Computed values

Compound & Space group & Case & Theory & Remark & Total energy with respect to the C2-ordered phase [meV atom⁻¹] \\
\hline
ordered Ta0.5Nb0.5P & Pc, monoclinic & Pc ordering, 75% unlike pairs & LDA & doubtful: it includes the strain energy of another functional's geometry & -0.071 \\
ordered NbAs0.25P0.75 & Cc, monoclinic & Cc ordering, 38% unlike pairs & PET-MAD-S 1.6 (machine-learned potential) & - & -5.197 \\